Calculated properties

When an orthorhombic Ba₂ZnSb₂(010)/tetragonal Ba₂HfS₄(001) heterostructure is calculated with r2SCAN+rVV10 with HSE06 band edges, the valence band lineup (Ba₂ZnSb₂ measured from Ba₂HfS₄) is 1.91 eV and the conduction band lineup (Ba₂ZnSb₂ measured from Ba₂HfS₄) is 0.897 eV.
When rhombohedral Ba₃As₂O₈(01-12) covered by cubic Ir(110) is calculated with r2SCAN+rVV10 with HSE06 band edges (remark: this method failed a lab check: a barrier's change between two metals on one substrate), the electron barrier height is 2.76 eV and the hole barrier height is 3.51 eV.
When MoSTe on HfNBr is calculated with HSE06 with r2SCAN's spin-orbit shift, the theoretical band gap Eg of HfNBr is 2.97 eV and the theoretical band gap Eg of MoSTe is 1.49 eV.
We ran r2SCAN+rVV10 with HSE06 band edges on P-3m1 Sb2Te(0001) on Cm AlGa3N4(010) [wurtzite (11-20)] (remark: this method failed a lab check: a barrier's change between two metals on one substrate) and found that its electron barrier height is 1.85 eV and its hole barrier height is 1.88 eV.
When I4/mmm Ba2ZrS4(001) on P63/mmc Li3P(0001) is calculated with r2SCAN+rVV10, the work of separation per unit area is 0.563 J/m², the shortest nearest-neighbor distance across the interface is 2.45 Å and the interface dipole is 0.157 eV.
We ran r2SCAN+rVV10 on orthorhombic NiSi(111) deposited on hexagonal Al₅C₃N(0001) (remark: this method failed a lab check: work of separation) and found that its work of separation per unit area is 2.01 J/m².
When P4/mmm TaRu(111) on P-3m1 AgScSe2(10-10) is calculated with r2SCAN+rVV10, the shortest nearest-neighbor distance across the interface is 2.45 Å.
When rhombohedral RbHoO₂(10-14) deposited on TiO₂(101) [I4₁/amd] is calculated with r2SCAN+rVV10, the work of separation per unit area is 0.885 J/m², the shortest nearest-neighbor distance across the interface is 1.76 Å and the interface dipole is -2.29 eV.
We ran r2SCAN+rVV10 on P21/c Pt5Se4(001) on Fm-3m Na2Te(111) and found that its shortest nearest-neighbor distance across the interface is 2.76 Å and its interface dipole is 1.75 eV.
When a PtTe₂/Mo₀.₂₅W₀.₇₅Se₂ van der Waals heterostructure is calculated with r2SCAN+rVV10 with HSE06 band edges, the conduction band lineup (PtTe₂ measured from Mo₀.₂₅W₀.₇₅Se₂) is -0.295 eV.
When a rhombohedral B₆P(10-11)/rock-salt MgO(100) heterostructure is calculated with r2SCAN+rVV10 with HSE06 band edges, the valence band lineup (B₆P measured from MgO) is -0.679 eV and the conduction band lineup (B₆P measured from MgO) is -4.17 eV.
When a trigonal BaMg₂P₂(0001)/cubic GaP(111)A heterostructure, coincidence cell 3 is calculated with r2SCAN+rVV10 with HSE06 band edges, the valence band lineup (BaMg₂P₂ measured from GaP) is -0.652 eV and the conduction band lineup (BaMg₂P₂ measured from GaP) is -1.11 eV.
When F-43m AlAs(110) on Cc Cu2SiSe3(010) is calculated with r2SCAN+rVV10 with HSE06 band edges, the valence band lineup (AlAs measured from Cu₂SiSe₃) is -0.444 eV and the conduction band lineup (AlAs measured from Cu₂SiSe₃) is 0.123 eV.
We ran r2SCAN+rVV10 on CaLaI5 in Cmcm and found that its atomic volume is 40.9 Å³ per atom.
When orthorhombic LaScO₃(100) covered by hexagonal LaZn₅(10-10) is calculated with r2SCAN+rVV10 with HSE06 band edges (remark: this method failed a lab check: a barrier's change between two metals on one substrate), the electron barrier height is 2.14 eV and the hole barrier height is 3.70 eV.
When Im-3m Mo(110) on P3121 BiPO4(10-10) is calculated with r2SCAN+rVV10, the shortest nearest-neighbor distance across the interface is 2.09 Å.